Computed values

PBEsol run on BAl2N2As in P3m1 finished: direction-averaged hole mass m_h (harmonic mean) = 0.325 m0, Voigt–Reuss–Hill shear modulus = 108.3 GPa, aggregate Young's modulus Y (VRH) = 267.3 GPa, elastic stiffness coefficient c11 = 352.1 GPa, elastic stiffness coefficient c12 = 94.99 GPa